atomic H on Cp-precovered Ir(111) (1.9 Cp/nm²), slab cell with a surface area of 1.61 nm² by rev-vdW-DF2 (remark: this method missed its lab check on clean surfaces; the layer has a lower arrangement that the search missed; the clean surface's cell may differ in width) => shift in adsorption energy vs. the clean surface (positive if weaker) -0.02 eV
zinc-blende cadmium telluride, P replacing Te paired with P replacing Te, defect charge +2, C1 point symmetry by RPBE at r²SCAN's lattice => P-P bond distance at the defect in a 64-site cell with one k-point 2.217 Å
zinc-blende gallium arsenide, Si replacing Ga paired with O replacing As, charge +1, spin 1/2, about C1 symmetry, nucleus: Si with 1 O at 1.62 Å and 3 As at 2.38 to 2.48 Å, part of the defect, 3.96 Å from the atom with the most spin by r²SCAN on HSE06 geometries (remark: this charge is never the stable one) => site spin magnetisation (Voronoi-cell integration) 0.012 electrons
the transition state for diffusion of O into the Al/Ir-terminated IrAl(110) surface, the most weakly bound atom of an adsorbed layer of 5.9 O atoms/nm² (3 per cell), with the others left on the surface, between its most stable site on the surface and that up to 2.15 Å deep by rev-vdW-DF2 (remark: the saddle leads to a state with another adatom moved) => maximum displacement of a substrate atom due to all O atoms in the supercell 0.67 Å, substrate distortion energy E_dist per cell from all oxygen atoms combined 2.75 eV
amorphous In-Zn oxide (In:Zn = 1:3), O atom (bonded to 4 Zn; 2.99 Å from the defect) at an O vacancy (charge +2; the missing O was bonded to 1 In and 4 Zn; nearest metals Zn at 2.0 Å, Zn at 2.1 Å, Zn at 2.3 Å, In at 2.4 Å and Zn at 3.0 Å) by HSE06 on r²SCAN geometries (remark: such values missed their lab check; a learned potential made the glass; includes a lasting rearrangement of the glass; the sign means little, as η is near 1) => oxygen-17 quadrupolar coupling C_Q -2.53 MHz
initially clean TiN(100) after adsorption of 11.2 I atoms per nm², reaction I(g) → I(surface), 0.71 nm² slab cell by rev-vdW-DF2//r²SCAN+rVV10 (remark: not checked against measurements; a rebuilt layer, which a real surface needn't reach) => mean energy change of the reaction on going from zero to this coverage -1.96 eV
Hf(CH3O)(MeCp)2(CH3) adsorbed on Si-terminated HfSi(210) (axes b < c < a) by r²SCAN+rVV10//rev-vdW-DF2 (remark: the same calculation in rev-vdW-DF2 missed its lab check on binding energies) => harmonic Gibbs free energy of adsorption at 10 Pa and 200 °C -0.33 eV, harmonic Gibbs free energy of adsorption at 10 Pa and 300 °C 0.02 eV, harmonic Gibbs free energy of adsorption at 10 Pa and 400 °C 0.37 eV
gaseous Ga(tBu)3, name: tris(tert-butyl)gallium by binary-encounter-Bethe (BEB) theory on G0W0 levels//ωB97X-D3(BJ) (remark: not checked against measurements) => electron energy at the peak of the ionisation cross section 72 eV
gas-phase silylation Ni(EtCp)2 + SiH4 → Ni(EtCp)(SiH3) + EtCpH, EtCpH: 1-ethylcyclopentadiene by transition-state theory with Eckart tunneling on ωB97M-V//ωB97X-D3(BJ) (remark: not checked against measurements) => log10(k∞/k_coll) at 100 °C -27.3, log10(k∞/k_coll) at 200 °C -22.5, log10(k∞/k_coll) at 300 °C -19.3, log10(k∞/k_coll) at 400 °C -17.0
Ge:V (Fd-3m, [V] = 6.8×10²⁰ cm⁻³, 1.56% of Ge sites), periodic array of neutral dopants, at the undoped r2SCAN lattice, conduction band edge taken at L by r2SCAN meta-GGA (remark: the same calculation in HSE06 missed its lab check) => SOC correction to m*_opt for the undoped host with rigid bands filled to the same hole density 14 %
rock salt AlN with As on 4.17% of the anion sites, stress-free, Al48N46As2 cell by DFT (PBEsol) (remark: the same calculation in r2SCAN+rVV10 missed its lab check) => ΔE relative to wurtzite 329.5 meV per formula unit
HCl attack on an In(OH)2(H2O)-NHIn(OH)2(H2O) cluster representing InN with In–N bond rupture in aqueous medium, 3 additional explicit water molecules, 1 M preassociated etchant, incoming ligand binds to the metal first by ωB97M-V/SMD//B3LYP-D4 (remark: this method missed its lab check; includes the metal's uptake of water; the metal may hold too few waters; forms with a further bridge, which can be much lower, were left out) => electronic energy of TS1 (In–Cl bond formation) relative to the isolated reactants -147.7 kJ mol⁻¹, electronic energy of TS2 (In-N bond cleavage and H transfer) relative to the separated reactants -117.8 kJ mol⁻¹